DFT results

PBEsol gives ordered K1.5Rb0.5AuSb in Pm, No. 6 an Au-site bond length averaged over the 2 nearest neighbours of 2.648 Å.